DFT results

formula	space group	method	result
WMo2Te4Se2	P3m1	r2SCAN+rVV10 shifted to the HSE06 gap	refractive index at long wavelengths 3.79; electronic permittivity 14.3; refractive index at 589 nm 4.39; birefringence at long wavelengths 0.840; birefringence at 589 nm 1.012; onset of direct absorption at 1 per μm 1.36 eV
orthorhombic CuRh2V	Pmmn	DFT (r2SCAN)	field gradient Vzz (V) 0.45 ×10²¹ V/m²; field gradient's asymmetry (V) 0.68; quadrupole coupling size (V) 0.571 MHz; highest NQR line (V) 0.116 MHz; field gradient Vzz (Rh) -3.94 ×10²¹ V/m²; field gradient's asymmetry (Rh) 0.10
tetragonal Mg2Pt3Sc	P4/mmm	DFT (r2SCAN)	permittivity at 633 nm (ε1) -11; permittivity at 633 nm (ε2) 16
monoclinic F4HgLiTl	P21/m	r2SCAN+rVV10 shifted to the HSE06 gap	refractive index at 589 nm (at 3° from a) 1.81; refractive index at 589 nm (along b) 1.83; refractive index at 589 nm (nearly perpendicular to the ab plane) 1.87
LaYRu2Zn	Imm2	DFT (r2SCAN)	elastic constant (C44) 16.8 GPa; elastic constant (C55) 32.1 GPa; elastic constant (C66) 30.7 GPa
tetragonal InZn12	I4/mmm	DFT (r2SCAN)	plasma frequency 8.12 eV; rms Fermi velocity 11.7 ×10⁵ m/s; resistivity times mean free path 9.18 ×10⁻¹⁶ Ω m²; lowest plasma frequency 7.99 eV; highest plasma frequency 8.35 eV; resistivity times mean free path along best axis 9.08 ×10⁻¹⁶ Ω m²
SrGeP2	I-42d	DFT (r2SCAN)	energy above hull 63 meV/atom; cohesive energy 3.79 eV/atom; density 3.79 g/cm³
orthorhombic Al2Pt2RhSnY3	Amm2	DFT (r2SCAN)	states at the Fermi level 0.76 per eV per atom